First-principles data

| Compound | Symmetry | Method | Remark | Energy of formation [eV per atom] |
|---|---|---|---|---|
| MoTiZr2Se8 | P2/m | r2SCAN+rVV10 | doubtful: it includes the strain energy of another functional's geometry | -1.17 |
| trigonal Bi2MnSe4 | - | TPSS | doubtful: it includes the strain energy of another functional's geometry | -0.43 |